Simulation summary

formula & space group & functional & theoretical smallest direct gap [eV] \\
\hline
RbK2F3 & Immm & LDA & 5.228 \\